First-principles data

Compound & System & Theory & Remark & Result \\
\hline
CH3 adsorbed on Si-terminated PtSi(011) (axes b < a < c) precovered with 4.4 PF3 per nm² & 1.58 nm² cell & r²SCAN+rVV10//rev-vdW-DF2 & the same calculation in rev-vdW-DF2 missed its lab check on clean surfaces; the layer rearranges into a lower form than its reference; an adsorbed state may be short-lived; the search may have missed a lower arrangement of the layer & adsorption energy (negative values indicate binding) -2.97 eV; adsorption energy relative to that on the clean surface (positive = destabilized) 0.11 eV \\
N$_2$H$_4$ on an otherwise clean Ta(110) surface & coverage 0.81 per nm², intact & rev-vdW-DF2 & the same calculation in r2SCAN+rVV10 missed its lab check & E$_{ads}$ (negative for stable adsorption) -1.65 eV \\
Al(CH$_3$)$_3$* on Al$_3$Ta(110) (Al-terminated) with 7.2 Br per nm² pre-adsorbed & 1.4 nm² cell & optB88-vdW//rev-vdW-DF2 & the same calculation in rev-vdW-DF2 missed its lab check on clean surfaces; the surface itself rearranges; the layer rearranges into a lower form than its reference; the layer has a lower arrangement that the search missed; may include a further rebuilding of the surface & adsorption energy (negative values indicate binding) -0.69 eV \\
MoF$_5$ on N(CH$_3$)$_2$-precovered (3.2 nm⁻²) Si-terminated tetragonal MoSi$_2$(112) & 1.24 nm² cell & r²SCAN+rVV10//rev-vdW-DF2 & the same calculation in rev-vdW-DF2 missed its lab check on clean surfaces; an adsorbed state may be short-lived; it may split as it lands & adsorption energy (negative values indicate binding) -3.32 eV; adsorption energy relative to that on the clean surface (positive = destabilized) 0.09 eV \\
SiMe3Cl adsorbed on GaAs(100)-(2×2), ending in As dimers with one H each & coverage 0.78 per nm², intact & HSE06-D3//r²SCAN+rVV10 & not checked against measurements & E$_{ads}$ (negative for stable adsorption) -0.63 eV \\
HCN on the Al-terminated (10-11) surface of Ni$_2$Al$_3$ & - & RPBE//rev-vdW-DF2 & the same calculation in rev-vdW-DF2 missed its lab check & adsorption energy (negative values indicate binding) -1.73 eV; formation energy relative to CH$_4$(g), NH$_3$(g) and H$_2$(g) 1.47 eV \\
SiMe3(NMe2) adsorbed on Ge(110), with one H on each top Ge atom & coverage 0.74 per nm², intact & HSE06-D3//r²SCAN+rVV10 & not checked against measurements & E$_{ads}$ (negative for stable adsorption) -0.54 eV \\
aniline adsorbed on bare monoclinic ZrO2(001) & coverage 0.93 per nm², intact & ωB97M-V//r²SCAN+rVV10 & the surface is metastable, as it has a lower form & E$_{ads}$ (negative for stable adsorption) -1.64 eV \\
Ta(NMe2)5 adsorbed on fluorinated bixbyite In2O3(111), with 3.4 bridging F per nm² & coverage 0.56 per nm², intact & r²SCAN+rVV10 in VASP & not checked against measurements; a bond of the surface opens & E$_{ads}$ (negative for stable adsorption) -2.10 eV \\
SiH2I2 adsorbed on Si-terminated NbSi2(10-12) precovered with 7.8 CH3O per nm² & 1.53 nm² cell & RPBE//rev-vdW-DF2 & the same calculation in rev-vdW-DF2 missed its lab check on clean surfaces; the surface itself rearranges; it may split as it lands & adsorption energy (negative values indicate binding) 0.19 eV \\
Co(EtCp)2 adsorbed on Si-terminated CoSi2(111) precovered with 16.1 Si per nm² & 1.49 nm² cell & optB88-vdW//rev-vdW-DF2 & the same calculation in rev-vdW-DF2 missed its lab check on clean surfaces & adsorption energy (negative values indicate binding) -1.85 eV \\
CHF3 adsorbed on bare InP(110) & coverage 0.68 per nm², intact & HSE06-D3//r²SCAN+rVV10 & the same calculation in r2SCAN+rVV10 missed its lab check & E$_{ads}$ (negative for stable adsorption) -0.32 eV \\
Zr(NEtMe)4 adsorbed on Si0.5Ge0.5(100), with OH on each dimer's Si and H on its Ge, on alternate sides of the row & coverage 0.41 per nm², intact & HSE06-D3//r²SCAN+rVV10 & not checked against measurements; one random arrangement of the alloy; at best metastable, as a reacted form is lower in r2SCAN+rVV10 & E$_{ads}$ (negative for stable adsorption) -1.11 eV \\
OH/H(1 ML, fcc)/Co(0001) & coverage 1.19 per nm², intact & RPBE & not checked against measurements; at best metastable, as a reacted form is lower in r2SCAN+rVV10; a bond of the surface opens & E$_{ads}$ (negative for stable adsorption) -1.55 eV \\
clean RuO$_2$(110) with adsorbed PH$_3$ & coverage 0.85 per nm², intact & r²SCAN+rVV10 & this method missed its lab check; the slab's magnetism is unchecked; the slab's magnetism is probably much exaggerated; at best metastable, as a reacted form is lower in r2SCAN+rVV10 & E$_{ads}$ (negative for stable adsorption) -1.63 eV \\
EtOH adsorbed on Si(100)-(2×1), with one Br on each dimer atom & coverage 0.85 per nm², intact & HSE06-D3//r²SCAN+rVV10 & not checked against measurements & E$_{ads}$ (negative for stable adsorption) -0.28 eV \\
Al(C2H5)3 adsorbed on Al-terminated RuAl(100) precovered with 2.5 Me-amd per nm² & 1.61 nm² cell, Me-amd: N,N'-dimethylacetamidinate & RPBE//rev-vdW-DF2 & the same calculation in rev-vdW-DF2 missed its lab check on clean surfaces & adsorption energy (negative values indicate binding) 1.91 eV \\
Ru(tmm)(CO)3 adsorbed on Ru(10-15) precovered with 8.9 NH per nm² & 1.69 nm² cell, tmm: trimethylenemethane & r²SCAN+rVV10//rev-vdW-DF2 & the same calculation in rev-vdW-DF2 missed its lab check on clean surfaces & adsorption energy (negative values indicate binding) -2.31 eV \\
AlH2(Me-amd) adsorbed on Al-terminated NiAl(100) & Me-amd: N,N'-dimethylacetamidinate & rev-vdW-DF2 & this method missed its lab check & adsorption energy (negative values indicate binding) -3.70 eV; formation energy relative to Al(s), CH$_4$(g), NH$_3$(g) and H$_2$(g) 0.41 eV \\
O2 adsorbed on bare α-Al2O3(1-102) & coverage 0.82 per nm², intact & RPBE-D3//r²SCAN+rVV10 & not checked against measurements & E$_{ads}$ (negative for stable adsorption) -0.15 eV \\
RhCl(PF3)2 on CH3-precovered Rh(211) (7.9 CH3/nm²) & cell cross-section 1.78 nm^2 & r²SCAN+rVV10//rev-vdW-DF2 & the same calculation in rev-vdW-DF2 missed its lab check on clean surfaces; the layer rearranges into a higher form than its reference, and a lower one may exist; a pose with a barely broken bond is lower; an adsorbed state may be short-lived; the search may have missed a lower arrangement of the layer; the slab's lower magnetic state isn't used & adsorption energy (negative values indicate binding) -1.61 eV \\
NH3 adsorbed on Ru/Si-terminated CsCl-type RuSi(110) precovered with 6.2 N per nm² & 0.97 nm² cell & r²SCAN+rVV10//rev-vdW-DF2 & the same calculation in rev-vdW-DF2 missed its lab check on clean surfaces; the surface itself rearranges & adsorption energy (negative values indicate binding) -1.53 eV; adsorption energy relative to that on the clean surface (positive = destabilized) -0.43 eV \\
HCOOH(ads) on CH$_2$CHCH$_2$-precovered Mo(110) with a CH$_2$CHCH$_2$ areal density of 2.7 × 10^14 cm⁻² & 1.12 nm² cell & RPBE//rev-vdW-DF2 & the same calculation in rev-vdW-DF2 missed its lab check on clean surfaces & adsorption energy (negative values indicate binding) -0.34 eV; adsorption energy relative to that on the clean surface (positive = destabilized) 0.34 eV \\
N$_2$H$_4$ on GaN(0001) where each top Ga atom carries either NH$_2$ (three in four) or NH$_3$ (one in four) & coverage 0.95 per nm², intact & r²SCAN+rVV10 & not checked against measurements; the slab has an unscreened polarization field & E$_{ads}$ (negative for stable adsorption) -0.42 eV \\